| formula | symmetry | method | result | experiment |
|---|---|---|---|---|
| CaO₂ | #14 | r²SCAN | mass density 3.20 g/cm3; atomisation energy per atom 4.75 eV/atom | CaO2 (I4/mmm): density = 3.23 g/cm³ |
| KNaF₂ | #141 | r²SCAN | mass density 2.64 g/cm3; atomisation energy per atom 3.81 eV/atom | - |
| LiFeMoO₄Cl | #11 | r²SCAN | mass density 3.55 g/cm3; signed distance to the hull of all other phases (positive above) 20 meV per atom; atomisation energy per atom 5.01 eV/atom | - |
| Sc2Ga3 | P4/m | r²SCAN | mass density 5.44 g/cm3; signed distance to the hull of all other phases (positive above) 84 meV per atom; atomisation energy per atom 3.89 eV/atom; N(EF) 0.47 per eV per atom | - |
| AgRuF₇ | #74 | GGA-PBE | mass density 3.35 g/cm3; signed distance to the hull of all other phases (positive above) -25 meV per atom; atomisation energy per atom 3.49 eV/atom; N(EF) 0.16 per eV per atom | - |
| β-PtO₂ | - | r²SCAN | mass density 11.73 g/cm3; atomisation energy per atom 4.41 eV/atom | PtO2 (P-3m1): density = 10.2 g/cm³ |
| perovskite NaZnF₃ | - | r²SCAN | mass density 4.18 g/cm3; signed distance to the hull of all other phases (positive above) -28 meV per atom; atomisation energy per atom 3.81 eV/atom | - |
| PtCuBe2 | P21 | r²SCAN | mass density 10.53 g/cm3; signed distance to the hull of all other phases (positive above) 87 meV per atom; atomisation energy per atom 4.70 eV/atom; N(EF) 0.32 per eV per atom | - |
| ilmenite-type ZnTiO₃ | - | r²SCAN+rVV10 | mass density 5.24 g/cm3; signed distance to the hull of all other phases (positive above) -4 meV per atom; atomisation energy per atom 5.74 eV/atom | density = 5.16 g/cm³ |
| CoNiSi | P-62m | GGA-PBE | mass density 7.45 g/cm3; atomisation energy per atom 5.23 eV/atom; N(EF) 0.75 per eV per atom | - |
| Fe₂CoPd | #166 | r²SCAN | mass density 9.02 g/cm3; signed distance to the hull of all other phases (positive above) 125 meV per atom; atomisation energy per atom 4.59 eV/atom; N(EF) 0.89 per eV per atom | - |
| Na₇Ni₃O₁₀ | #12 | r²SCAN+U | mass density 4.06 g/cm3; signed distance to the hull of all other phases (positive above) 82 meV per atom; N(EF) 0.05 per eV per atom | - |